r²SCAN run on amorphous oxide of In and Ga in the atomic ratio 1:1, In atom (bonded to 5 O and 1 H; to 5 O without the defect; 1.98 Å from the defect) at interstitial H (charge -1; as H on metal; nearest metals In at 1.7 Å, In at 2.0 Å, Ga at 3.2 Å, Ga at 3.5 Å and In at 3.5 Å) (remark: not checked against measurements; a learned potential made the glass; usually not the lowest form at this charge; includes a lasting rearrangement of the glass; without the cell's charged background, about 0.2 eV higher per unit of positive charge; with the core hole its sign may differ) finished: In 1s binding energy shift in the initial-state approximation, relative to the In mean in the pristine film = -0.08 eV, initial-state ΔBE(In 1s) vs. the same atom without the defect = 0.40 eV
r²SCAN run on amorphous In-Ga-Zn oxide (In:Ga:Zn = 1:3:2), In atom (bonded to 5 O; to 4 O without the defect; 2.66 Å from the defect) at interstitial H (charge -1; as a hydroxyl; nearest metals Zn at 2.6 Å, In at 2.6 Å, In at 2.7 Å, Ga at 3.0 Å and Ga at 3.1 Å) (remark: not checked against measurements; a learned potential made the glass; metals trap two of the electrons, and in HSE06 such forms are almost never as stable as charge +1; without the cell's charged background, about 0.2 eV higher per unit of positive charge; with the core hole its sign may differ) finished: In 1s binding energy shift in the initial-state approximation, relative to the In mean in the pristine film = -0.52 eV, initial-state ΔBE(In 1s) vs. the same atom without the defect = -0.43 eV
r²SCAN run on amorphous In-Ga oxide (In:Ga = 3:1), In atom (bonded to 6 O; 3.41 Å from the defect) at an O vacancy holding one H (charge -1; as H on metal; the missing O was bonded to 2 In and 1 Ga; nearest metals In at 2.0 Å, In at 2.0 Å, In at 3.4 Å, In at 3.4 Å and In at 3.5 Å) (remark: not checked against measurements; a learned potential made the glass; metals trap two of the electrons, and in HSE06 such forms are almost never as stable as charge +1; without the cell's charged background, about 0.2 eV higher per unit of positive charge; with the core hole its sign may differ) finished: In 1s binding energy shift in the initial-state approximation, relative to the In mean in the pristine film = -0.11 eV, initial-state ΔBE(In 1s) vs. the same atom without the defect = -0.25 eV
r²SCAN run on low-density a-InGaZnO₄ model with ρ = 5.53 g·cm⁻³, In atom (bonded to 5 O; 3.30 Å from the defect) at an O vacancy (charge 0; the missing O was bonded to 2 Ga and 3 Zn; nearest metals Zn at 1.7 Å, Ga at 1.7 Å, Ga at 2.3 Å, Zn at 2.4 Å and Zn at 2.5 Å) (remark: not checked against measurements; a learned potential made the glass; with the core hole its sign may differ) finished: In 1s binding energy shift in the initial-state approximation, relative to the In mean in the pristine film = 0.32 eV, initial-state ΔBE(In 1s) vs. the same atom without the defect = 0.11 eV
r²SCAN run on amorphous In-Ga-Zn-O (In:Ga:Zn = 4:2:3), In atom (bonded to 5 O; 2.46 Å from the defect) at interstitial H (charge -1; as H on metal; nearest metals In at 1.8 Å, In at 2.2 Å, Zn at 2.4 Å, In at 2.5 Å and In at 3.1 Å) (remark: not checked against measurements; a learned potential made the glass; usually not the lowest form at this charge; without the cell's charged background, about 0.2 eV higher per unit of positive charge; with the core hole its sign may differ) finished: In 1s binding energy shift in the initial-state approximation, relative to the In mean in the pristine film = -0.09 eV, initial-state ΔBE(In 1s) vs. the same atom without the defect = 0.01 eV
r²SCAN run on amorphous In-Ga-Zn oxide (In:Ga:Zn = 10:1:1), In atom (bonded to 6 O; to 5 O without the defect; 3.04 Å from the defect) at an O vacancy holding one H (charge -1; as H on metal; the missing O was bonded to 4 In; nearest metals In at 1.7 Å, In at 1.9 Å, In at 2.2 Å, In at 3.1 Å and In at 3.7 Å) (remark: not checked against measurements; a learned potential made the glass; it may ionize in a larger cell; metals trap two of the electrons, and in HSE06 such forms are almost never as stable as charge +1; without the cell's charged background, about 0.2 eV higher per unit of positive charge; with the core hole its sign may differ) finished: In 1s binding energy shift in the initial-state approximation, relative to the In mean in the pristine film = 0.19 eV, initial-state ΔBE(In 1s) vs. the same atom without the defect = -0.12 eV
r²SCAN run on amorphous In-Ga-Zn-O (In:Ga:Zn = 1:1:2), In atom (neighbours O at 2.07, 2.10, 2.13, 2.15 and 2.38 Å; nearest metal Ga at 3.10 Å), non-defective cell, melt-quench realization 3 (remark: not checked against measurements; a learned potential made the glass) finished: In 1s binding energy shift in the initial-state approximation, relative to the In mean in the pristine film = 0.12 eV
r²SCAN run on amorphous In-Ga-Zn-O (In:Ga:Zn = 1:1:4), In atom (bonded to 5 O; 3.95 Å from the defect) at an O vacancy holding one H (charge +1; as H on metal; the missing O was bonded to 1 In and 3 Zn; nearest metals Zn at 1.9 Å, Zn at 1.9 Å, Zn at 1.9 Å, In at 2.4 Å and Zn at 3.4 Å) (remark: not checked against measurements; a learned potential made the glass; without the cell's charged background, about 0.2 eV higher per unit of positive charge; with the core hole its sign may differ) finished: In 1s binding energy shift in the initial-state approximation, relative to the In mean in the pristine film = 0.32 eV, initial-state ΔBE(In 1s) vs. the same atom without the defect = 0.05 eV
r²SCAN run on amorphous In-Ga-Zn oxide (In:Ga:Zn = 2:1:2), In atom (bonded to 5 O; 3.55 Å from the defect) at interstitial H (charge -1; as H on metal; nearest metals Zn at 1.8 Å, In at 1.9 Å, Zn at 2.4 Å, In at 3.3 Å and Zn at 3.4 Å) (remark: not checked against measurements; a learned potential made the glass; usually not the lowest form at this charge; without the cell's charged background, about 0.2 eV higher per unit of positive charge; with the core hole its sign may differ) finished: In 1s binding energy shift in the initial-state approximation, relative to the In mean in the pristine film = 0.15 eV, initial-state ΔBE(In 1s) vs. the same atom without the defect = 0.09 eV
r²SCAN run on amorphous In-Ga-Zn oxide (In:Ga:Zn = 3:1:2), In atom (with a share of the trapped electrons; neighbours O at 2.05, 2.10 and 2.23 Å; nearest metal In at 2.82 Å; 4.08 Å from the defect) at an O vacancy holding one H (charge -1; as H on metal; the missing O was bonded to 3 In and 1 Zn; nearest metals Zn at 1.7 Å, In at 2.1 Å, In at 2.4 Å, In at 2.5 Å and In at 3.5 Å) (remark: not checked against measurements; a learned potential made the glass; it may ionize in a larger cell; metals trap two of the electrons, and in HSE06 such forms are almost never as stable as charge +1; without the cell's charged background, about 0.2 eV higher per unit of positive charge; with the core hole its sign may differ) finished: In 1s binding energy shift in the initial-state approximation, relative to the In mean in the pristine film = 0.11 eV, initial-state ΔBE(In 1s) vs. the same atom without the defect = 0.33 eV
r²SCAN run on amorphous In-Ga-Zn-O (In:Ga:Zn = 4:1:1), In atom (bonded to 6 O; 3.05 Å from the defect) at interstitial H (charge -1; as H on metal; nearest metals In at 1.8 Å, Zn at 2.1 Å, In at 2.6 Å, Zn at 2.8 Å and In at 3.0 Å) (remark: not checked against measurements; a learned potential made the glass; usually not the lowest form at this charge; without the cell's charged background, about 0.2 eV higher per unit of positive charge; with the core hole its sign may differ) finished: In 1s binding energy shift in the initial-state approximation, relative to the In mean in the pristine film = 0.55 eV, initial-state ΔBE(In 1s) vs. the same atom without the defect = -0.04 eV
r²SCAN run on amorphous oxide of In and Zn in the atomic ratio 1:5, In atom (neighbours O at 2.12, 2.17, 2.20 and 2.33 Å; H at 1.73 Å; nearest metal Zn at 3.02 Å; 1.73 Å from the defect) at an O vacancy holding one H (charge -1; as H on metal; the missing O was bonded to 3 In; nearest metals In at 2.1 Å, In at 2.1 Å, In at 2.3 Å, In at 3.5 Å and Zn at 3.5 Å) (remark: not checked against measurements; a learned potential made the glass; it may ionize in a larger cell; metals trap two of the electrons, and in HSE06 such forms are almost never as stable as charge +1; without the cell's charged background, about 0.2 eV higher per unit of positive charge; with the core hole its sign may differ) finished: In 1s binding energy shift in the initial-state approximation, relative to the In mean in the pristine film = 0.19 eV, initial-state ΔBE(In 1s) vs. the same atom without the defect = -0.14 eV
r²SCAN run on amorphous In-Ga-Zn-O (In:Ga:Zn = 2:1:1), In atom (bonded to 5 O; to 6 O without the defect; 3.95 Å from the defect) at interstitial H (charge -1; as a hydroxyl; nearest metals Ga at 2.4 Å, In at 2.5 Å, In at 2.6 Å, Zn at 2.7 Å and In at 3.0 Å) (remark: not checked against measurements; a learned potential made the glass; it may ionize in a larger cell; metals trap two of the electrons, and in HSE06 such forms are almost never as stable as charge +1; without the cell's charged background, about 0.2 eV higher per unit of positive charge; with the core hole its sign may differ) finished: In 1s binding energy shift in the initial-state approximation, relative to the In mean in the pristine film = 0.46 eV, initial-state ΔBE(In 1s) vs. the same atom without the defect = 0.23 eV
r²SCAN run on amorphous oxide of In and Zn in the atomic ratio 1:1, In atom (bonded to 5 O; to 6 O without the defect; 2.69 Å from the defect) at an O vacancy (charge 0; the missing O was bonded to 3 In and 1 Zn; nearest metals Zn at 1.8 Å, In at 2.0 Å, In at 2.5 Å, In at 2.7 Å and Zn at 2.8 Å) (remark: not checked against measurements; a learned potential made the glass; with the core hole its sign may differ) finished: In 1s binding energy shift in the initial-state approximation, relative to the In mean in the pristine film = -0.15 eV, initial-state ΔBE(In 1s) vs. the same atom without the defect = 0.07 eV
r²SCAN run on amorphous oxide of In and Zn in the atomic ratio 5:1, In atom (bonded to 5 O; 3.94 Å from the defect) at interstitial H (charge +1; as a hydroxyl; nearest metals In at 2.4 Å, In at 2.5 Å, In at 2.6 Å, In at 2.8 Å and In at 3.3 Å) (remark: not checked against measurements; a learned potential made the glass; without the cell's charged background, about 0.2 eV higher per unit of positive charge; with the core hole its sign may differ) finished: In 1s binding energy shift in the initial-state approximation, relative to the In mean in the pristine film = 0.21 eV, initial-state ΔBE(In 1s) vs. the same atom without the defect = 0.10 eV
r²SCAN run on In₂O₃ in the amorphous state, In atom (neighbours O at 2.02, 2.04, 2.08 and 2.14 Å; nearest metal In at 3.33 Å; 2.19 Å from the defect) at an O vacancy (charge +2; the missing O was bonded to 4 In; nearest metals In at 2.1 Å, In at 2.2 Å, In at 2.9 Å, In at 3.0 Å and In at 3.9 Å) (remark: not checked against measurements; a learned potential made the glass; without the cell's charged background, about 0.2 eV higher per unit of positive charge; with the core hole its sign may differ) finished: In 1s binding energy shift in the initial-state approximation, relative to the In mean in the pristine film = 0.38 eV, initial-state ΔBE(In 1s) vs. the same atom without the defect = 0.55 eV
r²SCAN run on amorphous In-Ga oxide (In:Ga = 2:1), In atom (bonded to 5 O; 3.34 Å from the defect) at interstitial H (charge -1; as H on metal; nearest metals In at 1.9 Å, In at 1.9 Å, Ga at 2.5 Å, Ga at 2.6 Å and In at 3.2 Å) (remark: not checked against measurements; a learned potential made the glass; usually not the lowest form at this charge; includes a lasting rearrangement of the glass; without the cell's charged background, about 0.2 eV higher per unit of positive charge; with the core hole its sign may differ) finished: In 1s binding energy shift in the initial-state approximation, relative to the In mean in the pristine film = -0.27 eV, initial-state ΔBE(In 1s) vs. the same atom without the defect = -0.14 eV
r²SCAN run on amorphous In-Ga-Zn-O (In:Ga:Zn = 2:2:1), In atom (neighbours O at 2.08, 2.18, 2.19 and 2.22 Å; H at 1.76 Å; nearest metal In at 3.30 Å; 1.76 Å from the defect) at interstitial H (charge -1; as H on metal; nearest metals In at 1.8 Å, In at 2.0 Å, Ga at 2.8 Å, In at 3.1 Å and Zn at 3.2 Å) (remark: not checked against measurements; a learned potential made the glass; usually not the lowest form at this charge; without the cell's charged background, about 0.2 eV higher per unit of positive charge; with the core hole its sign may differ) finished: In 1s binding energy shift in the initial-state approximation, relative to the In mean in the pristine film = 0.21 eV, initial-state ΔBE(In 1s) vs. the same atom without the defect = -0.19 eV
r²SCAN run on amorphous In-Ga-Zn-O (In:Ga:Zn = 1:4:1), In atom (bonded to 5 O; 2.91 Å from the defect) at an O vacancy (charge +2; the missing O was bonded to 1 In and 2 Ga; nearest metals Ga at 2.1 Å, Ga at 2.3 Å, Ga at 2.5 Å, In at 2.9 Å and Ga at 2.9 Å) (remark: not checked against measurements; a learned potential made the glass; without the cell's charged background, about 0.2 eV higher per unit of positive charge; with the core hole its sign may differ) finished: In 1s binding energy shift in the initial-state approximation, relative to the In mean in the pristine film = 0.17 eV, initial-state ΔBE(In 1s) vs. the same atom without the defect = -0.05 eV
r²SCAN run on amorphous oxide of In and Ga in the atomic ratio 1:2, In atom (bonded to 5 O; 2.98 Å from the defect) at interstitial H (charge -1; as a hydroxyl; nearest metals In at 2.4 Å, In at 2.7 Å, In at 2.7 Å, In at 2.8 Å and In at 3.0 Å) (remark: not checked against measurements; a learned potential made the glass; it may ionize in a larger cell; metals trap two of the electrons, and in HSE06 such forms are almost never as stable as charge +1; includes a lasting rearrangement of the glass; without the cell's charged background, about 0.2 eV higher per unit of positive charge; with the core hole its sign may differ) finished: In 1s binding energy shift in the initial-state approximation, relative to the In mean in the pristine film = -0.07 eV, initial-state ΔBE(In 1s) vs. the same atom without the defect = 0.07 eV
r²SCAN run on amorphous In-Ga-Zn-O (In:Ga:Zn = 2:3:1), In atom (neighbours O at 2.06, 2.10, 2.14, 2.33 and 2.54 Å; nearest metal Ga at 3.12 Å; 3.83 Å from the defect) at an O vacancy (charge +2; the missing O was bonded to 2 In, 1 Ga and 1 Zn; nearest metals Ga at 1.7 Å, Zn at 2.1 Å, In at 2.4 Å, In at 2.5 Å and In at 3.5 Å) (remark: not checked against measurements; a learned potential made the glass; includes a lasting rearrangement of the glass; without the cell's charged background, about 0.2 eV higher per unit of positive charge; with the core hole its sign may differ) finished: In 1s binding energy shift in the initial-state approximation, relative to the In mean in the pristine film = 1.00 eV, initial-state ΔBE(In 1s) vs. the same atom without the defect = 1.03 eV
r²SCAN run on amorphous oxide of In and Zn in the atomic ratio 2:1, In atom (bonded to 6 O; to 5 O without the defect; 2.64 Å from the defect) at interstitial H (charge -1; as a hydroxyl; nearest metals In at 2.6 Å, Zn at 2.7 Å, In at 2.7 Å, In at 2.7 Å and Zn at 2.8 Å) (remark: not checked against measurements; a learned potential made the glass; it may ionize in a larger cell; metals trap two of the electrons, and in HSE06 such forms are almost never as stable as charge +1; without the cell's charged background, about 0.2 eV higher per unit of positive charge; with the core hole its sign may differ) finished: In 1s binding energy shift in the initial-state approximation, relative to the In mean in the pristine film = -0.66 eV, initial-state ΔBE(In 1s) vs. the same atom without the defect = -0.29 eV